MACE-MPA-0 (machine-learned potential) run on VRuRh4 in P2/m finished: shear modulus (Hill average) = 140.9 GPa, Young's modulus (Hill average) = 359.4 GPa, Poisson's ratio (Hill average) = 0.276, longitudinal speed of sound in a polycrystal = 6.383 km/s, transverse speed of sound in a polycrystal = 3.553 km/s, elastic Debye temperature = 489.0 K
EAM (force field) run on Ta4W5Mo in P4/mmm finished: shear modulus (Hill average) = 110.0 GPa, Young's modulus (Hill average) = 288.0 GPa, elastic constant C11 = 373.9 GPa, elastic constant C12 = 188.2 GPa, elastic constant C13 = 188.7 GPa, elastic constant C33 = 377.9 GPa